Simulation summary

Task: estimate the harmonic transition-state theory on rev-vdW-DF2 result for the surface reaction SiI₃N(C(CH₃)(NCH₃))(CH₃)(ads) → Me-amd(ads) + SiI₃(ads) on RhSi(011) (MnP structure, Si termination, b < a < c) (Me-amd: N,N'-dimethylacetamidinate) (remark: this method missed its lab check on barriers; a lower, chelated state may have been missed; only an estimate, as no saddle converged; a reactant or product has no intact minimum; further bonds break past the saddle).
Answer: log10 of the rate constant of the forward reaction in s⁻¹ at 200 °C 8.1, log10 of the rate constant of the forward reaction in s⁻¹ at 300 °C 9.1 and log10 of the rate constant of the forward reaction in s⁻¹ at 400 °C 9.8

Q: What does harmonic transition-state theory on RPBE//rev-vdW-DF2 give for formation of cyclo[CCCHCHCHCH]* and H* from cyclo[CCHCHCHCHCH]* on the Ir(111) facet?
A: The log10 of the rate constant of the forward reaction in s⁻¹ at 200 °C is 9.1, the log10 of the rate constant of the forward reaction in s⁻¹ at 300 °C is 10.0, the log10 of the rate constant of the forward reaction in s⁻¹ at 400 °C is 10.6 and the log10 of the reverse rate coefficient in s⁻¹ per surface site at 300 °C, for unit coverages of the reacting species is 5.5.

Task: estimate the harmonic transition-state theory on r2SCAN+rVV10//rev-vdW-DF2 result for the bond-breaking step that turns adsorbed CH₂NC into adsorbed CHNC plus hydrogen adatom on Co/Si-terminated CoSi(100) (remark: the same calculation in rev-vdW-DF2 missed its lab check on barriers; the slab's lower magnetic state isn't used).
Answer: log10 of the rate constant of the forward reaction in s⁻¹ at 200 °C 9.3, log10 of the rate constant of the forward reaction in s⁻¹ at 300 °C 9.9, log10 of the rate constant of the forward reaction in s⁻¹ at 400 °C 10.3 and log10 of the reverse rate coefficient in s⁻¹ per surface site at 300 °C, for unit coverages of the reacting species 12.0

Q: What does harmonic transition-state theory on r2SCAN+rVV10//rev-vdW-DF2 give for the dissociation of adsorbed MoH(CO)₂ into adsorbed Mo(CO)₂ and H on Mo(110) (remark: the same calculation in rev-vdW-DF2 missed its lab check on barriers)?
A: The log10 of the rate constant of the forward reaction in s⁻¹ at 200 °C is 10.9, the log10 of the rate constant of the forward reaction in s⁻¹ at 300 °C is 11.3, the log10 of the rate constant of the forward reaction in s⁻¹ at 400 °C is 11.6 and the log10 of the reverse rate coefficient in s⁻¹ per surface site at 300 °C, for unit coverages of the reacting species is 11.8.

Task: estimate the harmonic transition-state theory on RPBE//rev-vdW-DF2 result for Mo–H bond scission in MoH* to give Mo* and H* on Si-terminated hexagonal MoSi₂(10-11) (remark: the barrier may be too low, as DFT didn't follow the whole path).
Answer: log10 of the rate constant of the forward reaction in s⁻¹ at 200 °C 8.7, log10 of the rate constant of the forward reaction in s⁻¹ at 300 °C 9.4, log10 of the rate constant of the forward reaction in s⁻¹ at 400 °C 10.0 and log10 of the reverse rate coefficient in s⁻¹ per surface site at 300 °C, for unit coverages of the reacting species 8.4

Task: estimate the harmonic transition-state theory on RPBE//rev-vdW-DF2 result for the reaction Al(C2H5)2(Cp)* → Al(C2H5)2* + (Cp)* on Al/Ir-terminated IrAl(110).
Answer: log10 of the rate constant of the forward reaction in s⁻¹ at 200 °C 10.6, log10 of the rate constant of the forward reaction in s⁻¹ at 300 °C 11.4, log10 of the rate constant of the forward reaction in s⁻¹ at 400 °C 12.0, log10 of the reverse rate coefficient in s⁻¹ per surface site at 300 °C, for unit coverages of the reacting species 9.7 and base-10 logarithm of the reactive sticking coefficient at 300 °C -0.4

Task: estimate the harmonic transition-state theory on RPBE//rev-vdW-DF2 result for the reaction CoCl* + H* → Co* + HCl* on Al/Co-terminated CoAl(110) (remark: the program warned about an electronic state; no saddle was found on the path).
Answer: common logarithm of the rate constant of the forward reaction in s⁻¹ per site, at 200 °C and unit coverages -6.3, common logarithm of the rate constant of the forward reaction in s⁻¹ per site, at 300 °C and unit coverages -2.6 and common logarithm of the rate constant of the forward reaction in s⁻¹ per site, at 400 °C and unit coverages 0.0

Task: estimate the harmonic transition-state theory on r2SCAN+rVV10//rev-vdW-DF2 result for the reaction AlH(CH3O)* → AlH* + CH3O* on Al-terminated Al3Ta(110) (remark: the same calculation in rev-vdW-DF2 missed its lab check on barriers; the saddle has no imaginary mode on a rigid slab).
Answer: log10 of the rate constant of the forward reaction in s⁻¹ at 200 °C 4.9, log10 of the rate constant of the forward reaction in s⁻¹ at 300 °C 6.4, log10 of the rate constant of the forward reaction in s⁻¹ at 400 °C 7.4 and log10 of the reverse rate coefficient in s⁻¹ per surface site at 300 °C, for unit coverages of the reacting species 13.1

Task: estimate the harmonic transition-state theory on rev-vdW-DF2 result for the reaction CCH2CHC* + O* → CCHCHC* + OH* on Ru(0001) (remark: this method missed its lab check on barriers).
Answer: common logarithm of the rate constant of the forward reaction in s⁻¹ per site, at 200 °C and unit coverages -1.9, common logarithm of the rate constant of the forward reaction in s⁻¹ per site, at 300 °C and unit coverages 0.7, common logarithm of the rate constant of the forward reaction in s⁻¹ per site, at 400 °C and unit coverages 2.6 and log10 of the reverse rate coefficient in s⁻¹ per surface site at 300 °C, for unit coverages of the reacting species 2.7

Task: estimate the harmonic transition-state theory on r2SCAN+rVV10//rev-vdW-DF2 result for the dissociation of adsorbed CCHCHC(O)CHC into adsorbed CCHCHCCHC and O on Rh(111) (remark: the same calculation in rev-vdW-DF2 missed its lab check on barriers; the slab's lower magnetic state isn't used).
Answer: log10 of the rate constant of the forward reaction in s⁻¹ at 200 °C 2.0, log10 of the rate constant of the forward reaction in s⁻¹ at 300 °C 4.0, log10 of the rate constant of the forward reaction in s⁻¹ at 400 °C 5.4 and log10 of the reverse rate coefficient in s⁻¹ per surface site at 300 °C, for unit coverages of the reacting species 0.5

Task: estimate the harmonic transition-state theory on r2SCAN+rVV10//rev-vdW-DF2 result for CH₃CH* → CH₃* + CH* on Ni/Si-terminated NiSi(111) (remark: the same calculation in rev-vdW-DF2 missed its lab check on barriers).
Answer: log10 of the rate constant of the forward reaction in s⁻¹ at 200 °C -7.9, log10 of the rate constant of the forward reaction in s⁻¹ at 300 °C -4.2, log10 of the rate constant of the forward reaction in s⁻¹ at 400 °C -1.7 and log10 of the reverse rate coefficient in s⁻¹ per surface site at 300 °C, for unit coverages of the reacting species -10.3

Q: What does harmonic transition-state theory on RPBE//rev-vdW-DF2 give for the splitting of adsorbed Ta(NH)Cl₂ into adsorbed Ta(NH)Cl and one chlorine adatom on the nitrogen-terminated (10-11) plane of epsilon-phase TaN (remark: the barrier may be far too high, as the path may not begin at the reactant's lowest pose)?
A: The log10 of the rate constant of the forward reaction in s⁻¹ at 200 °C is 5.2, the log10 of the rate constant of the forward reaction in s⁻¹ at 300 °C is 6.5, the log10 of the rate constant of the forward reaction in s⁻¹ at 400 °C is 7.5 and the log10 of the reverse rate coefficient in s⁻¹ per surface site at 300 °C, for unit coverages of the reacting species is 4.1.